[r²SCAN with half a core hole] low-density a-InGaZnO₄ (ρ = 4.75 g/cm³), O atom (neighbours Ga at 1.82 Å (which has 4 O), In at 2.10 Å (4 O), In at 2.23 Å (5 O); 3.16 Å from the defect) at an O vacancy (charge +2; the missing O was bonded to 1 In and 2 Zn; nearest metals In at 2.3 Å, Zn at 2.5 Å, Zn at 2.8 Å, Ga at 3.2 Å and Ga at 3.4 Å) (remark: such values missed their lab check; a learned potential made the glass): O K-edge absorption onset shift relative to the same atom without the defect = -0.98 eV, O K-edge NEXAFS centroid shift referenced to the same atom without the defect = -0.11 eV
[r²SCAN with a full core hole] amorphous In-Ga-Zn-O (In:Ga:Zn = 1:1:4), O atom (of those within 4 Å) whose 1s level changes most at an O vacancy (charge +2) (remark: such values missed their lab check; a learned potential made the glass; some sites include a lasting rearrangement of the glass): mean change in the oxygen K-edge X-ray absorption onset energy of the same atom on introducing the defect (16 sites) = -0.19 eV, O K-edge absorption onset shift relative to the same atom without the defect, minimum over 16 sites = -0.99 eV, O K-edge absorption onset shift relative to the same atom without the defect, maximum over 16 sites = 0.48 eV, variability (1 SD) of the O K-edge absorption threshold shift across 16 sites = 0.44 eV, shift of the onset of the O K-edge absorption (relative to the same atom without the defect, mean over the 4 sites where it's bonded to 1 In, 1 Ga and 1 Zn) = -0.32 eV, shift of the onset of the O K-edge absorption (relative to the same atom without the defect, mean over the 3 sites where it's bonded to 4 Zn) = -0.08 eV
[LAK with a full core hole on r²SCAN geometries] amorphous In-Zn oxide (In:Zn = 1:1), O atom (neighbours Zn at 1.94 Å (which has 3 O), Zn at 2.03 Å (4 O), Zn at 2.04 Å (4 O), In at 2.10 Å (5 O); 1.7 Å from the defect) at an O vacancy (charge +2; the missing O was bonded to 1 In and 3 Zn; nearest metals Zn at 2.0 Å, Zn at 2.2 Å, Zn at 2.5 Å, In at 2.6 Å and Zn at 3.4 Å) (remark: such values missed their lab check; a learned potential made the glass): O K-edge absorption onset shift relative to the same atom without the defect = 0.24 eV, O K-edge NEXAFS centroid shift referenced to the same atom without the defect = 0.01 eV
[r²SCAN with half a core hole] amorphous In-Ga-Zn-O (In:Ga:Zn = 3:1:2), O atom (of a hydroxyl; neighbours Zn at 2.01 Å (which has 6 O), In at 2.18 Å (5 O), In at 2.36 Å (6 O); H at 0.967 Å; 0.97 Å from the defect) at interstitial H (charge +1; as a hydroxyl; nearest metals Zn at 2.4 Å, In at 2.5 Å, Ga at 2.6 Å, Ga at 2.9 Å and In at 2.9 Å) (remark: such values missed their lab check; a learned potential made the glass; includes a lasting rearrangement of the glass): O K-edge absorption onset shift relative to the same atom without the defect = 1.99 eV, O K-edge NEXAFS centroid shift referenced to the same atom without the defect = 1.31 eV
[r²SCAN with a full core hole] amorphous In-Ga-Zn-O (In:Ga:Zn = 1:3:2), O atom (neighbours Ga at 1.96 Å (which has 5 O), Zn at 1.97 Å (4 O), Zn at 1.98 Å (5 O), Zn at 2.06 Å (4 O); 3.55 Å from the defect) at an O vacancy (charge 0; the missing O was bonded to 1 In, 1 Ga and 2 Zn; nearest metals Ga at 1.4 Å, Zn at 1.4 Å, In at 2.5 Å, Zn at 2.7 Å and Zn at 3.4 Å) (remark: such values missed their lab check; a learned potential made the glass): O K-edge absorption onset shift relative to the same atom without the defect = 0.02 eV, O K-edge NEXAFS centroid shift referenced to the same atom without the defect = 0.15 eV
[r²SCAN with a full core hole] amorphous-phase Ga₂O₃, O atom (neighbours Ga at 1.82 Å (which has 4 O), Ga at 1.89 Å (4 O), Ga at 2.11 Å (5 O); 2.31 Å from the defect) at an O vacancy (charge +2; the missing O was bonded to 4 Ga; nearest metals Ga at 2.1 Å, Ga at 2.2 Å, Ga at 2.3 Å, Ga at 2.4 Å and Ga at 3.3 Å) (remark: such values missed their lab check; a learned potential made the glass): O K-edge absorption onset shift relative to the same atom without the defect = 0.09 eV, O K-edge NEXAFS centroid shift referenced to the same atom without the defect = -0.51 eV